Simulation summary

the RPA on a reaction (on r2SCAN's orbitals) run on AsCa2CuGeSn (space group R3m), reaction: uptake_N2 finished: energy given off on taking up N2 by the RPA = 1.45 eV per molecule
r²SCAN run on Lu3Sc3V6Ge5Si (space group Imm2) finished: volume = 18 Å³ per atom
r2SCANh run on BiCs2Cu3S4 (space group P21/m) finished: net magnetic moment = 0.0 μB per atom
r²SCAN run on Ge3Ni (space group P-1) finished: net magnetic moment = 0.0 μB per atom
r²SCAN run on YInW2N6 (space group C2/c) finished: calculated least direct gap = 2.53 eV
r2SCAN+U run on BaCoO4Pt (space group P-1) finished: formation energy = -1.6 eV per atom
r²SCAN run on IrOsSbZr2 (space group P3m1) finished: volume = 20 Å³ per atom
B3LYP run on CaSmAlTiO6 (space group Pc) (remark: 4f levels left out) finished: calculated band gap = 5.2 eV